| Formula | Symmetry | System | Functional | Remark | Result |
|---|---|---|---|---|---|
| atomically rough fcc Al(111) (Al adatoms on random lattice sites, θ = 0.75 ML) | - | mean of 2 samples, 111 Å² surface cell | LAK + Boltzmann transport | the same calculation in r2SCAN missed its lab check | 1 - p (0 for a specular surface) 0.898; resistivity increase due to surface scattering times film thickness, per surface, for thick films 8.68 μΩ cm nm |
| zinc-blende gallium(III) phosphide | - | Sn-on-P substitution, charge -1, no free-carrier scattering, 1e20 defects/cm³ | HSE06 (partly with r2SCAN force constants) + T-matrix and Boltzmann transport | the same calculation in r2SCAN missed its lab check on dopants that give free carriers; the defect's scattering is probably a little low | mean phonon-defect scattering rate at 0.5 THz (force-constant perturbation only) 0.0035 ns⁻¹; mean phonon-defect scattering rate at 1 THz (force-constant perturbation only) 0.064 ns⁻¹; mean phonon-defect scattering rate at 1.5 THz (force-constant perturbation only) 0.44 ns⁻¹; mean phonon-defect scattering rate at 2 THz (force-constant perturbation only) 2.6 ns⁻¹; mean phonon-defect scattering rate at 3 THz (force-constant perturbation only) 60 ns⁻¹ |
| amorphous Al2O3 on amorphous InGaZnO4 | - | interstitial H (charge +1; 2.2 Å into the amorphous InGaZnO4 from the interface; nearest its centre are H at 0.0 Å, O at 1.0 Å and O at 1.8 Å) in a stack | PBEsol on HSE06 geometries | atoms' shifts narrowly missed their lab check; one small model of the interface; includes a wider rearrangement of the stack | initial-state shift in the 2p binding energy of one gallium atom caused by the defect centered 2.8 Å away 0.34 eV; initial-state shift in the 1s binding energy of one oxygen atom caused by the defect centered 2.9 Å away 0.32 eV; initial-state shift in the 3d binding energy of one indium atom caused by the defect centered 3.0 Å away 0.20 eV; initial-state shift in the 1s binding energy of one oxygen atom caused by the defect centered 3.2 Å away 0.13 eV; initial-state shift in the 2p binding energy of one aluminum atom caused by the defect centered 3.2 Å away 0.51 eV; initial-state shift in the 1s binding energy of one oxygen atom caused by the defect centered 3.3 Å away 0.29 eV |
| an O vacancy in amorphous In-Ga oxide (In:Ga = 1:5) | - | - | HISS | a learned potential made the glass; leaves out levels buried in the valence band | standard deviation across sites of the occupied Kohn–Sham defect state energy, in the 0 charge state 0.49 eV |
| amorphous HfO2 with 6.7 OH groups/nm² | - | Cl atom (bonded to Hf of the surface) of reacted SiCl4 (split into Cl3Si (on O) and Cl (on Hf)), coverage 0.84 per nm² | HSE06 ΔSCF on r2SCAN+rVV10 geometries | not checked against measurements; one small patch, and a learned potential made the glass; other products may be lower | EB(Cl 2p3/2) − EB(Cl 2p3/2, Cl bonded to Si in SiCl4 gas) -4.52 eV |
| 2H-tungsten disulphide | P63/mmc | Re-on-W substitution, with the pure elements as reservoirs | HSE06 | a hybrid suits this metal reservoir poorly; not checked against measurements | formation energy with the Fermi level at midgap 1.64 eV; favoured charge state with the Fermi energy at the middle of the band gap 1 e; ΔEf(q = +1) with the Fermi energy at the VBM 0.84 eV; ΔEf(q = 0) with the Fermi energy at the VBM 1.88 eV; ΔEf(q = -1) with the Fermi energy at the VBM 3.29 eV |
| phosphorus–ruthenium neutral-atom pair in isolation | - | lowest electronic state found, relative to the separate atoms | scalar-relativistic MP2 | not checked against measurements | energy relative to the separated atoms at R = 1.1 Å 59.55 eV; energy relative to the separated atoms at R = 1.2 Å 35.01 eV; energy relative to the separated atoms at R = 1.3 Å 19.69 eV; energy relative to the separated atoms at R = 1.4 Å 10.01 eV; energy relative to the separated atoms at R = 1.5 Å 3.861 eV; energy relative to the separated atoms at R = 1.6 Å 0.102 eV |
| platinum | Fm-3m | substitutional Fe on the Pt site at the (111) intrinsic stacking fault | PBEsol on r2SCAN geometries | not checked against measurements | E_seg at the site nearest the fault plane, negative for binding 0.012 eV; segregation energy at the lowest-energy site near the fault (negative = bound) -0.026 eV |
| the gas-phase dissociation GeCl3(OAc)⁻ → GeCl3 + OAc⁻ | - | - | ωB97M-V//ωB97X-D3(BJ) | not checked against measurements | dissociation energy D_0 2.41 eV |
| transition state for diffusion of O into the Si-terminated tetragonal WSi2(112) surface | - | 1.2 O atoms/nm², between its most stable site on the surface and that up to 2.15 Å deep | rev-vdW-DF2 | - | maximum host-atom displacement 1.31 angstrom; host-lattice distortion energy E_dist 1.95 eV |
| non-crystalline In–Ga–Zn oxide with [In]:[Ga]:[Zn] = 4:2:3 | - | In atom (bonded to 6 O; 2.51 Å from the defect) at interstitial H (charge -1; as a hydroxyl; nearest metals In at 2.3 Å, In at 2.5 Å, Zn at 2.5 Å, In at 2.6 Å and In at 2.8 Å) | r2SCAN | such values missed their lab check, which had only other elements; a learned potential made the glass; metals trap two of the electrons, and in HSE06 such forms are almost never as stable as charge +1; the sign means little, as η is near 1 | ¹¹⁵In C_Q 280 MHz; quadrupolar asymmetry parameter ηQ 0.98 |
| polar orthorhombic (Pca21) ZrO2 with Pr on 6.25% of the cation sites and compensating vacancies on 1.56% of the O sites | - | stress-free, one quasi-random Zr30Pr2O63 cell, single domain, axis 1 the long one and 3 along the polarization as counted from fluorite | LDA | not checked against measurements | C11 371 GPa; C22 366 GPa; C33 354 GPa; C23 126 GPa; C13 125 GPa; C12 155 GPa |